Relaxed structures from a DFT study of N on O's site near the interface of amorphous HfO2 on amorphous InGa3Zn2O8

They can include metastable forms and reference structures, such as a clean host or a free molecule. Learned potentials proposed many of the starting structures, and made any amorphous part.

A periodic cell (Ga60Hf80In20NO319Zn40, charge +3), relaxed in HSE06:
520
Lattice="11 11 0 -11 11 0 0 0 25.96" pbc="T T T"
O -4.709 8.371 0.008
Ga 0.854 4.812 0.211
Ga 0.87 15.844 0.179
O 0.635 1.328 0.395
O 0.631 12.32 0.393
Ga -9.19 9.349 0.55
Ga 1.828 9.322 0.573
O 4.534 5.713 0.683
O -6.715 10.982 0.655
O 4.323 10.986 0.653
O 4.505 16.737 0.713
O 0.596 18.987 0.739
O 0.564 8.014 0.814
O 3.493 8.443 0.88
O -7.544 8.459 0.903
O -0.746 16.836 0.921
O -0.724 5.815 0.961
Zn -6.238 12.874 1.015
Zn 4.758 12.902 0.991
In -1.271 2.445 1.103
In -1.259 13.43 1.103
O -3.305 9.95 1.327
O 7.69 9.965 1.254
O 1.848 5.501 1.669
O -3.813 5.864 1.712
Zn -3.715 11.841 1.716
Zn 7.27 11.853 1.672
O 1.819 16.498 1.669
O -3.795 16.864 1.667
Zn -3.921 7.963 1.798
Zn 7.101 7.968 1.767
In -1.225 9.813 1.848
In 9.759 9.848 1.823
O -10.008 10.341 1.926
O 1.036 10.344 1.943
Ga -6.508 9.776 2.093
Ga 4.517 9.786 2.092
Ga -9.608 12.297 2.138
Ga 1.4 12.284 2.136
O -4.776 13.617 2.146
O 6.209 13.636 2.135
Zn -5.262 15.575 2.079
Zn 5.704 15.595 2.097
O -7.853 13.026 2.196
O 3.148 13.026 2.179
Ga 0.493 17.774 2.238
Ga 0.53 6.763 2.275
O -1.955 7.786 2.343
O -1.934 18.831 2.312
O 0.587 3.042 2.383
In 3.482 6.777 2.419
O 0.589 14.021 2.389
In 3.445 17.781 2.441
Ga -2.097 5.61 2.545
O -1.658 11.856 2.478
O 9.313 11.871 2.469
Ga -2.1 16.593 2.51
O -2.112 3.727 2.553
O -2.107 14.713 2.552
Zn 2.647 3.849 2.705
Zn 2.627 14.844 2.706
O 5.237 8.093 2.837
O -5.791 8.084 2.859
O -5.248 11.057 2.996
O 5.782 11.07 2.98
O 1.742 7.859 3.132
O 1.687 18.855 3.133
O 4.25 4.953 3.356
O -7.694 10.169 3.449
O 4.217 15.947 3.372
O 3.352 10.177 3.466
O -0.419 16.789 3.524
O -0.394 5.796 3.558
Zn -3.449 13.856 3.635
Zn 7.535 13.879 3.623
Ga -9.527 9.66 3.716
Ga 1.521 9.661 3.725
Zn -6.982 11.998 3.72
Zn 4.055 12.024 3.703
Ga 0.189 4.077 3.888
Ga 0.166 15.076 3.87
O -0.721 9.655 4
O -0.726 20.681 3.986
O -9.846 11.771 4.062
O 1.167 11.755 4.065
O -2.836 17.102 4.238
O -2.808 6.068 4.302
In -1.961 7.973 4.496
Ga -4.261 10.667 4.473
Ga 6.744 10.692 4.478
In -0.918 11.808 4.504
In 10.071 11.824 4.5
In -1.963 18.995 4.466
O 1.926 4.289 4.56
O 1.892 15.295 4.568
Ga -5.572 7.899 4.708
Ga 5.426 7.928 4.695
O -3.914 8.903 4.676
O 7.084 8.926 4.678
O 3.474 6.945 4.883
O -2.985 11.998 4.932
O 8.009 12.023 4.935
O 3.466 17.946 4.886
O -0.734 2.987 5.04
O -0.734 13.978 5.033
O -4.405 14.608 5.083
O 6.596 14.606 5.095
Ga 3.475 5.106 5.151
Ga 3.444 16.102 5.158
O -7.318 12.939 5.306
O 3.682 12.998 5.261
Ga -3.801 16.248 5.496
Ga -3.789 5.228 5.559
O 1.6 9.331 5.584
O 1.594 20.344 5.575
O -5.103 6.479 5.732
O 5.886 6.488 5.694
O -5.11 11.258 5.994
O 5.857 11.288 5.976
In -9.122 12.265 6.023
In 1.891 12.3 5.985
Ga 2.751 8.061 6.126
Ga 2.765 19.094 6.118
Zn -5.946 13.938 6.153
Zn 5.052 13.952 6.162
O -6.427 8.746 6.336
O 4.558 8.748 6.339
O -1.288 18.946 6.428
O -1.291 7.941 6.465
O -0.21 0.371 6.561
O -0.206 11.374 6.564
Zn -0.021 9.379 6.654
Zn -0.002 20.365 6.681
Ga -0.559 3.443 6.803
O 4.09 4.576 6.831
Ga -3.547 12.14 6.759
Ga 7.422 12.185 6.755
Ga -0.532 14.444 6.791
O 4.055 15.579 6.841
Ga -6.266 10.43 7.119
Ga 4.715 10.44 7.107
O -3.071 16.27 7.213
O 1.044 2.681 7.317
O -3.08 5.25 7.29
O -0.482 5.182 7.322
O 1.061 13.676 7.314
O -0.459 16.191 7.286
Zn -5.319 7.307 7.416
Zn 5.644 7.284 7.387
O -7.985 11.027 7.4
O 3.005 11.085 7.378
O -1.9 13.368 7.548
O -1.934 2.39 7.57
Ga -1.892 6.659 7.633
O -4.682 13.366 7.565
O 6.298 13.391 7.584
Ga -1.878 17.661 7.59
O 2.028 7.461 7.705
O 2.062 18.517 7.715
O -2.691 10.831 7.817
O 8.273 10.831 7.762
O 7.364 7.709 8.241
Ga -1.08 11.707 8.227
Ga 9.88 11.708 8.186
Zn 0.931 16.992 8.223
Zn 0.916 5.932 8.28
O -3.603 7.717 8.28
O -5.247 10.448 8.636
O 5.738 10.483 8.622
In -3.296 14.675 8.566
In -3.326 3.672 8.692
O 0.36 9.899 8.675
O 0.409 20.842 8.66
Ga 4.207 4.732 8.768
Ga 7.413 9.496 8.827
Ga 4.242 15.755 8.755
O 4.549 6.687 8.882
O -6.439 6.755 8.903
Ga -3.562 9.499 8.867
Ga -8.81 10.395 8.92
Ga 2.167 10.409 8.875
Zn 1.765 2.711 9.02
Zn 1.881 13.683 8.967
O -0.836 6.948 9.239
Zn -5.536 12.627 9.194
Zn 5.454 12.614 9.216
O -7.229 13.963 9.17
O 3.814 13.97 9.206
O -0.805 17.982 9.177
Ga 2.839 7.45 9.428
Ga 2.858 18.482 9.447
O 3.435 9.235 9.511
O 2.374 5.534 9.609
O -4.937 15.681 9.633
O 6.013 15.731 9.599
O 2.397 16.557 9.562
O -7.57 9.26 9.695
Ga -0.297 8.721 9.99
O -9.095 11.841 9.966
O 1.94 11.829 9.987
O 9.892 12.062 10.014
Ga -0.309 19.743 9.988
O -2.047 9.415 10.132
O 8.905 9.398 10.075
O -1.067 12.168 10.078
O 7.158 13.136 10.107
O -3.811 13.151 10.084
In -4.689 6.737 10.222
In 6.337 6.739 10.155
O -2.095 15.296 10.22
O -2.163 4.234 10.473
O -4.559 8.934 10.522
O 6.372 8.913 10.481
O 1.329 7.907 10.589
Ga 4.807 9.969 10.63
Ga -1.452 16.96 10.642
O 1.313 18.838 10.613
Ga -1.47 5.933 10.724
Ga -6.115 10.004 10.701
O 1.255 14.262 10.715
O 1.181 3.215 10.788
O -6.205 11.82 10.778
O 4.793 11.784 10.82
Ga 8.311 12.032 11.009
Zn 0.449 0.463 11.139
Zn 0.493 11.388 11.145
Ga -2.641 12.232 11.119
O -2.868 6.945 11.248
In -7.752 13.077 11.219
O -2.843 17.959 11.171
In 3.278 13.078 11.26
Zn -3.862 14.743 11.302
Ga 1.865 15.996 11.317
Ga 1.873 4.893 11.395
Ga 7.915 8.905 11.632
Zn 7.233 14.56 11.598
O -0.026 5.363 11.686
Ga -3.015 8.892 11.653
In -0.564 14.176 11.703
O -0.054 16.349 11.671
O 3.548 4.068 11.79
O 3.449 15.086 11.819
O 0 20.592 11.818
O 5.173 6.646 11.877
O -5.937 6.742 11.924
O 0.024 9.609 11.889
In -0.724 3.205 12.055
O 7.745 10.757 12.2
O 4.342 9.39 12.305
O -3.219 10.938 12.252
O -2.465 13.667 12.44
Ga 1.085 8.068 12.483
O -6.273 9.607 12.488
O 8.316 13.169 12.521
Ga 1.062 19.052 12.491
Ga 4.814 5.067 12.607
Ga 4.722 16.1 12.561
O -0.151 1.284 12.794
O 2.06 6.366 12.808
O -0.105 12.265 12.777
O 2.014 17.284 12.821
O -8.336 11.939 12.851
O 2.681 12.047 12.958
O -4.71 15.022 13.031
O 6.207 15.17 13.03
Zn 5.589 8.156 13.098
Zn -5.294 8.123 13.222
O 7.482 8.385 13.322
O 1.082 3.658 13.406
O -0.459 7.419 13.39
O -3.394 8.544 13.389
Zn 10.212 10.351 13.426
Zn -7.652 10.26 13.532
Zn -0.678 10.474 13.5
O 0.706 14.629 13.488
Zn 3.35 10.288 13.585
O -1.94 16.29 13.646
O -0.397 18.482 13.553
O -1.419 4.31 13.782
Hf 0.217 5.531 13.872
Hf 0.12 16.532 13.916
O 2.147 19.623 13.953
Hf 1.417 1.829 14.111
O 2.011 8.676 14.058
Hf 7.43 11.856 14.08
Hf -3.721 11.416 14.197
Hf 1.366 12.863 14.206
Zn -2.317 18.26 14.232
O 4.166 5.263 14.332
Hf -3.057 14.86 14.388
O 4.212 16.204 14.4
Zn -2.039 7.638 14.494
Hf 3.129 6.993 14.681
O 5.743 13.035 14.728
Hf 3.136 17.921 14.652
O 8.841 10.668 14.782
O 4.901 7.946 14.9
O -2.046 10.582 14.869
O -10.58 10.726 14.947
O -5.427 12.719 14.862
O -6.058 7.801 14.985
O 0.539 11.056 15.123
O -2.66 12.982 15.113
Hf 5.67 15.017 15.092
O 6.086 10.605 15.233
O -4.865 10.289 15.336
O 8.537 13.159 15.329
O -8.097 13.671 15.262
Hf -6.259 14.571 15.27
O 1.599 16.757 15.334
O 1.644 5.744 15.351
O -7.912 10.618 15.435
O 3.286 10.543 15.512
O 2.987 13.335 15.469
O -0.925 5.959 15.63
O -3.757 5.063 15.688
O -4.457 15.484 15.697
Hf -1.909 4.142 15.783
O 0.568 1.951 15.951
O 0.338 13.442 16.018
O -0.675 16.325 15.961
Hf 9.929 11.817 16.13
Hf 4.644 11.905 16.08
N -1.994 15.821 16.131
O -3.095 18.633 16.088
Hf 1.489 20.487 16.127
O -2.965 7.837 16.159
Hf 1.537 9.513 16.184
Hf -1.151 12.02 16.175
Hf 6.151 8.794 16.356
Hf -6.325 11.434 16.351
Hf -4.806 8.58 16.489
O 2.731 7.756 16.598
O 2.642 18.663 16.564
O -0.075 19.036 16.573
O 0 8.135 16.726
O -0.043 4.051 16.976
Hf 0.635 6.174 17.059
O -6.715 14.649 17.142
O 5.339 14.857 17.076
Hf 0.835 17.333 17.122
Hf 1.987 2.97 17.172
Hf 1.986 13.815 17.198
O -2.142 15.29 17.4
Hf -3.845 16.685 17.363
O 5.53 7.111 17.469
O 10.197 10.331 17.488
O -0.974 10.43 17.476
O -6.227 9.682 17.587
O 5.964 12.122 17.606
Hf -1.849 19.456 17.645
O -2.539 4.205 17.726
O -5.541 7.086 17.662
O -4.953 12.163 17.677
O -7.618 12.415 17.7
Hf -1.863 8.508 17.776
O 7.516 9.64 17.764
O -1.459 1.762 17.916
Hf -4.107 5.51 17.886
O 4.959 9.605 17.897
O -8.937 9.943 17.932
O 2.043 10.211 17.887
O 3.523 12.726 17.911
O 2.014 15.664 17.92
O 2.072 4.86 18.03
O -3.614 9.571 18.005
O -1.57 12.799 17.987
Hf 3.763 7.937 18.415
Hf -7.367 8.032 18.424
O 0.97 12.802 18.617
O -2.631 17.794 18.572
O 1.11 1.885 18.683
O -2.76 6.806 18.688
Hf -5.677 13.821 18.741
O -4.622 15.473 18.678
Hf 5.315 13.731 18.841
O -0.182 16.579 18.785
Hf -0.868 3.586 18.871
O -0.267 5.75 18.893
Hf -0.842 14.516 18.934
O 1.649 18.399 18.92
O 1.706 7.506 19.007
Hf 6.426 10.843 19.178
Hf -0.866 11.346 19.285
Hf -8.347 11.437 19.326
Hf 10.086 11.371 19.27
Hf -4.481 10.995 19.351
Hf 2.718 11.406 19.398
O -0.829 19.341 19.445
O -0.846 8.466 19.541
O 6.134 15.624 19.48
O 3.776 17.302 19.614
O 3.866 6.327 19.691
O 6.956 12.995 19.802
Hf 1.738 5.617 19.915
O -4.037 13.003 19.901
Hf 1.781 16.527 19.943
O -7.639 9.332 20.034
O 8.378 10.681 20.041
O -6.373 11.905 19.964
O 4.674 11.858 19.989
O 3.292 9.378 20.055
O -2.159 15.398 20.063
O -2.108 4.458 20.242
O -10.199 10.732 20.181
O -2.57 10.763 20.167
O 0.821 10.757 20.249
Hf -1.532 17.392 20.332
O 0.685 3.928 20.371
Hf -1.542 6.437 20.45
O 4.183 14.38 20.428
O -6.599 14.473 20.422
O 0.73 14.836 20.363
O -1.107 2.013 20.473
Hf 0.984 8.729 20.531
O -1.105 13.017 20.504
Hf 0.921 19.712 20.485
O 6.166 9.68 20.914
O -4.819 9.756 20.981
O -8.591 12.636 21.116
O 2.392 12.575 21.141
Hf 4.735 16.264 21.192
O 0.406 17.705 21.189
O -2.884 18.602 21.248
Hf 4.599 5.325 21.344
O 0.395 6.791 21.268
O -2.925 7.649 21.322
Hf -3.344 14.214 21.317
Hf 7.613 14.234 21.263
Hf 0.588 2.279 21.524
Hf 0.579 13.209 21.589
O 2.578 5.535 21.776
Hf 8.126 9.545 21.768
O -4.404 15.896 21.759
O 2.649 16.535 21.752
Hf -6.6 9.018 21.868
Hf 4.38 9.035 21.866
Hf -2.848 9.576 21.854
O -0.7 20.413 21.86
O -4.363 4.877 21.985
O -5.715 7.148 21.961
O 5.29 7.166 22.023
O -0.704 9.441 21.971
Hf -6.754 12.977 21.989
Hf 4.222 12.99 22.037
O 2.311 8.393 22.14
O 2.279 19.388 22.074
O -1.913 16.513 22.309
O -1.866 5.67 22.454
O -6.766 10.948 22.51
O 4.228 10.939 22.52
O 6.226 13.127 22.492
O -4.76 13.161 22.538
O -2.318 2.797 22.928
Hf -3.752 6.638 22.944
O -6.801 14.936 22.925
O 4.248 14.957 22.899
Hf -3.744 17.598 22.857
O -2.297 13.767 22.981
O 0.466 3.428 23.142
Hf 1.61 6.747 23.113
O 0.475 14.43 23.147
Hf 1.649 17.73 23.067
O 0.448 0.894 23.21
O 0.46 11.894 23.267
O 7.261 8.613 23.438
O 8.698 10.681 23.432
O -3.791 8.669 23.495
O -2.302 10.711 23.527
Hf -0.32 21.111 23.694
Hf -0.315 10.119 23.785
Hf -1.344 4.346 23.869
Hf -1.357 15.373 23.889
O 0.322 19.165 23.907
O 0.34 8.177 23.994
O -6.726 8.902 23.994
O 4.312 8.91 24.005
O -7.829 12.686 24.021
O 3.176 12.69 24.024
O 5.825 5.914 24.399
O 3.13 6.337 24.377
Hf -3.892 13.174 24.437
Hf 7.102 13.199 24.398
O 3.111 17.355 24.384
O 0.312 5.761 24.524
O -5.205 5.959 24.458
O 0.324 16.764 24.485
Hf -7.07 10.847 24.556
Hf 3.933 10.838 24.567
O -2.431 17.43 24.585
Hf 1.268 2.144 24.668
O -2.507 6.553 24.714
O -4.915 11.277 24.688
O 6.1 11.273 24.654
Hf 1.278 13.177 24.692
Hf 4.129 4.442 24.831
Hf 4.152 15.48 24.791
O -9.073 10.276 24.947
O -2.982 3.928 25.038
O 1.948 10.26 24.976
Hf 7.512 9.911 25.098
O -2.972 14.897 25.075
Hf -3.494 9.926 25.164
Hf 4.676 7.424 25.317
Hf -0.806 7.325 25.423
Hf -6.36 7.451 25.359
O -5.587 13.976 25.416
O 5.414 13.988 25.388
Hf -0.796 18.341 25.366
O -0.335 3.472 25.53
O 2.319 3.792 25.486
O -1.384 9.379 25.542
O -0.322 14.486 25.539
O 2.339 14.818 25.47
O -1.381 20.378 25.471
Zn -3.78 5.487 25.811
Zn -3.772 16.493 25.766
O 6.362 8.308 25.906
O -2.781 12.264 25.906
O 8.22 12.298 25.866
